{"formula": "amorphous mixed oxide of indium, gallium and zinc in the atomic proportions 1:3:6", "case": "O atom (bonded to 2 Ga and 1 Zn; 2.94 Å from the defect) at an O vacancy (charge 0; the missing O was bonded to 1 Ga and 3 Zn; nearest metals Zn at 1.5 Å, Ga at 1.5 Å, Zn at 2.0 Å, Zn at 2.3 Å and Zn at 3.4 Å)", "xc": "r2SCAN", "remark": "not checked against measurements; a learned potential made the glass; with the core hole its sign may differ", "O 1s BE shift (initial state only) vs. mean O BE of the defect-free film [eV]": 0.10, "initial-state contribution to the O 1s binding energy shift, referenced to the same atom with no defect present [eV]": 0.09}
{"formula": "a-InGaZnO4 obtained at a quenching rate of 3 K ps⁻¹", "case": "O atom (bonded to 2 In and 2 Ga; 3.16 Å from the defect) at an O vacancy holding one H (charge -1; as H on metal; the missing O was bonded to 1 In, 1 Ga and 2 Zn; nearest metals Zn at 1.6 Å, Zn at 1.9 Å, Ga at 2.2 Å, In at 2.6 Å and Ga at 3.0 Å)", "xc": "r2SCAN", "remark": "not checked against measurements; a learned potential made the glass; metals trap two of the electrons, and in HSE06 such forms are almost never as stable as charge +1; without the cell's charged background, about 0.2 eV higher per unit of positive charge; with the core hole its sign may differ", "O 1s BE shift (initial state only) vs. mean O BE of the defect-free film [eV]": -0.04, "initial-state contribution to the O 1s binding energy shift, referenced to the same atom with no defect present [eV]": 0.23}
{"formula": "amorphous In-Ga-Zn oxide (In:Ga:Zn = 2:1:1)", "case": "O atom (bonded to 3 In; 3.12 Å from the defect) at interstitial H (charge -1; as H on metal; nearest metals Zn at 1.7 Å, Zn at 1.8 Å, In at 2.1 Å, In at 3.1 Å and In at 3.3 Å)", "xc": "r2SCAN", "remark": "not checked against measurements; a learned potential made the glass; usually not the lowest form at this charge; without the cell's charged background, about 0.2 eV higher per unit of positive charge; with the core hole its sign may differ", "O 1s BE shift (initial state only) vs. mean O BE of the defect-free film [eV]": 0.39, "initial-state contribution to the O 1s binding energy shift, referenced to the same atom with no defect present [eV]": 0.02}
{"formula": "a-InZnO (In:Zn = 5:1)", "case": "O atom (bonded to 3 In; 3.85 Å from the defect) at interstitial H (charge +1; as a hydroxyl; nearest metals In at 2.5 Å, In at 2.7 Å, In at 2.8 Å, In at 2.8 Å and In at 2.9 Å)", "xc": "r2SCAN", "remark": "not checked against measurements; a learned potential made the glass; without the cell's charged background, about 0.2 eV higher per unit of positive charge; with the core hole its sign may differ", "O 1s BE shift (initial state only) vs. mean O BE of the defect-free film [eV]": -0.25, "initial-state contribution to the O 1s binding energy shift, referenced to the same atom with no defect present [eV]": 0.09}
{"formula": "a-InGaO (In:Ga = 1:2)", "case": "O atom (bonded to 2 In and 2 Ga; to 1 In and 2 Ga without the defect; 3.17 Å from the defect) at an O vacancy holding one H (charge -1; as H on metal; the missing O was bonded to 4 Ga; nearest metals Ga at 1.7 Å, Ga at 2.0 Å, Ga at 2.2 Å, Ga at 2.2 Å and Ga at 3.3 Å)", "xc": "r2SCAN", "remark": "not checked against measurements; a learned potential made the glass; it may ionize in a larger cell; metals trap two of the electrons, and in HSE06 such forms are almost never as stable as charge +1; without the cell's charged background, about 0.2 eV higher per unit of positive charge; with the core hole its sign may differ", "O 1s BE shift (initial state only) vs. mean O BE of the defect-free film [eV]": -0.10, "initial-state contribution to the O 1s binding energy shift, referenced to the same atom with no defect present [eV]": 0.10}
{"formula": "amorphous In-Zn oxide (In:Zn = 2:1)", "case": "O atom (bonded to 2 In and 2 Zn; 3.92 Å from the defect) at an O vacancy (charge 0; the missing O was bonded to 2 In and 2 Zn; nearest metals In at 1.7 Å, Zn at 2.2 Å, In at 2.4 Å, Zn at 2.6 Å and Zn at 3.3 Å)", "xc": "r2SCAN", "remark": "not checked against measurements; a learned potential made the glass; with the core hole its sign may differ", "O 1s BE shift (initial state only) vs. mean O BE of the defect-free film [eV]": 0.57, "initial-state contribution to the O 1s binding energy shift, referenced to the same atom with no defect present [eV]": 0.32}
{"formula": "a-GaZnO (Ga:Zn = 1:1)", "case": "O atom (bonded to 4 Zn; 3.89 Å from the defect) at interstitial H (charge -1; as a hydroxyl; nearest metals Ga at 2.4 Å, Ga at 2.5 Å, Zn at 2.5 Å, Ga at 2.7 Å and Ga at 2.9 Å)", "xc": "r2SCAN", "remark": "not checked against measurements; a learned potential made the glass; metals trap two of the electrons, and in HSE06 such forms are almost never as stable as charge +1; includes a lasting rearrangement of the glass; without the cell's charged background, about 0.2 eV higher per unit of positive charge; with the core hole its sign may differ", "O 1s BE shift (initial state only) vs. mean O BE of the defect-free film [eV]": -0.08, "initial-state contribution to the O 1s binding energy shift, referenced to the same atom with no defect present [eV]": -0.19}
{"formula": "a-InGaO (In:Ga = 1:1)", "case": "O atom (bonded to 2 In and 1 Ga; 3.32 Å from the defect) at an O vacancy (charge +2; the missing O was bonded to 4 In; nearest metals In at 2.1 Å, In at 2.2 Å, In at 2.5 Å, In at 2.7 Å and Ga at 3.7 Å)", "xc": "r2SCAN", "remark": "not checked against measurements; a learned potential made the glass; without the cell's charged background, about 0.2 eV higher per unit of positive charge; with the core hole its sign may differ", "O 1s BE shift (initial state only) vs. mean O BE of the defect-free film [eV]": -0.25, "initial-state contribution to the O 1s binding energy shift, referenced to the same atom with no defect present [eV]": -0.08}
{"formula": "amorphous mixed oxide of indium, gallium and zinc in the atomic proportions 1:1:2", "case": "O atom (bonded to 2 In and 2 Zn; 3.00 Å from the defect) at an O vacancy (charge +2; the missing O was bonded to 2 In and 2 Zn; nearest metals Zn at 2.1 Å, In at 2.1 Å, In at 2.5 Å, Zn at 2.7 Å and Zn at 3.3 Å)", "xc": "r2SCAN", "remark": "not checked against measurements; a learned potential made the glass; without the cell's charged background, about 0.2 eV higher per unit of positive charge; with the core hole its sign may differ", "O 1s BE shift (initial state only) vs. mean O BE of the defect-free film [eV]": 0.42, "initial-state contribution to the O 1s binding energy shift, referenced to the same atom with no defect present [eV]": 0.23}
{"formula": "a-GaZnO (Ga:Zn = 5:1)", "case": "O atom (bonded to 3 Ga; 3.10 Å from the defect) at an O vacancy holding one H (charge -1; as H on metal; the missing O was bonded to 3 Ga; nearest metals Ga at 1.5 Å, Ga at 1.7 Å, Ga at 2.1 Å, Ga at 3.2 Å and Ga at 3.4 Å)", "xc": "r2SCAN", "remark": "not checked against measurements; a learned potential made the glass; metals trap two of the electrons, and in HSE06 such forms are almost never as stable as charge +1; without the cell's charged background, about 0.2 eV higher per unit of positive charge; with the core hole its sign may differ", "O 1s BE shift (initial state only) vs. mean O BE of the defect-free film [eV]": -0.68, "initial-state contribution to the O 1s binding energy shift, referenced to the same atom with no defect present [eV]": -0.21}
{"formula": "amorphous mixed oxide of indium, gallium and zinc in the atomic proportions 4:2:3", "case": "O atom (neighbours Zn at 2.05 Å (which has 4 O), In at 2.14 Å (5 O), In at 2.17 Å (6 O), In at 2.27 Å (5 O); 2.54 Å from the defect) at an O vacancy (charge 0; the missing O was bonded to 3 In and 1 Zn; nearest metals In at 1.7 Å, In at 2.1 Å, Zn at 2.4 Å, In at 2.7 Å and Zn at 3.1 Å)", "xc": "r2SCAN", "remark": "not checked against measurements; a learned potential made the glass; it may ionize in a larger cell; with the core hole its sign may differ", "O 1s BE shift (initial state only) vs. mean O BE of the defect-free film [eV]": -0.01, "initial-state contribution to the O 1s binding energy shift, referenced to the same atom with no defect present [eV]": 0.38}
{"formula": "amorphous mixed oxide of indium, gallium and zinc in the atomic proportions 1:1:4", "case": "O atom (bonded to 2 Ga and 1 Zn; to 2 Ga and 2 Zn without the defect; 3.34 Å from the defect) at an O vacancy holding one H (charge -1; as H on metal; the missing O was bonded to 1 In and 2 Zn; nearest metals Zn at 1.9 Å, Zn at 1.9 Å, In at 2.5 Å, Zn at 3.0 Å and Ga at 3.1 Å)", "xc": "r2SCAN", "remark": "not checked against measurements; a learned potential made the glass; metals trap two of the electrons, and in HSE06 such forms are almost never as stable as charge +1; includes a lasting rearrangement of the glass; without the cell's charged background, about 0.2 eV higher per unit of positive charge; with the core hole its sign may differ", "O 1s BE shift (initial state only) vs. mean O BE of the defect-free film [eV]": 0.28, "initial-state contribution to the O 1s binding energy shift, referenced to the same atom with no defect present [eV]": -0.41}
{"formula": "a-GaZnO (Ga:Zn = 2:1)", "case": "O atom (bonded to 3 Ga; 3.27 Å from the defect) at an O vacancy holding two H (charge 0; as two H on metals; the missing O was bonded to 3 Ga; nearest metals Ga at 1.6 Å, Ga at 2.2 Å, Ga at 3.1 Å, Zn at 3.2 Å and Ga at 3.3 Å)", "xc": "r2SCAN", "remark": "not checked against measurements; a learned potential made the glass; with the core hole its sign may differ", "O 1s BE shift (initial state only) vs. mean O BE of the defect-free film [eV]": 0.10, "initial-state contribution to the O 1s binding energy shift, referenced to the same atom with no defect present [eV]": 0.33}
{"formula": "amorphous Ga2O3", "case": "O atom (bonded to 3 Ga; 3.50 Å from the defect) at interstitial H (charge +1; as a hydroxyl; nearest metals Ga at 2.4 Å, Ga at 2.4 Å, Ga at 2.7 Å, Ga at 2.7 Å and Ga at 2.7 Å)", "xc": "r2SCAN", "remark": "not checked against measurements; a learned potential made the glass; without the cell's charged background, about 0.2 eV higher per unit of positive charge; with the core hole its sign may differ", "O 1s BE shift (initial state only) vs. mean O BE of the defect-free film [eV]": 0.36, "initial-state contribution to the O 1s binding energy shift, referenced to the same atom with no defect present [eV]": -0.24}
{"formula": "amorphous In-Ga-Zn oxide (In:Ga:Zn = 2:1:2)", "case": "O atom (bonded to 3 In; 3.37 Å from the defect) at an O vacancy (charge 0; the missing O was bonded to 3 In and 1 Ga; nearest metals Ga at 1.8 Å, In at 2.0 Å, In at 2.4 Å, In at 2.5 Å and Ga at 3.5 Å)", "xc": "r2SCAN", "remark": "not checked against measurements; a learned potential made the glass; with the core hole its sign may differ", "O 1s BE shift (initial state only) vs. mean O BE of the defect-free film [eV]": 0.07, "initial-state contribution to the O 1s binding energy shift, referenced to the same atom with no defect present [eV]": 0.22}
{"formula": "amorphous In-Ga-Zn oxide (In:Ga:Zn = 5:1:3)", "case": "O atom (of a hydroxyl; neighbours In at 2.16 Å (which has 6 O), In at 2.17 Å (6 O), In at 2.38 Å (5 O); H at 1.003 Å; 1.0 Å from the defect) at interstitial H (charge +1; as a hydroxyl; nearest metals Zn at 2.4 Å, In at 2.7 Å, In at 2.9 Å, In at 2.9 Å and In at 2.9 Å)", "xc": "r2SCAN", "remark": "not checked against measurements; a learned potential made the glass; includes a lasting rearrangement of the glass; without the cell's charged background, about 0.2 eV higher per unit of positive charge; with the core hole its sign may differ", "O 1s BE shift (initial state only) vs. mean O BE of the defect-free film [eV]": 0.17, "initial-state contribution to the O 1s binding energy shift, referenced to the same atom with no defect present [eV]": 0.78}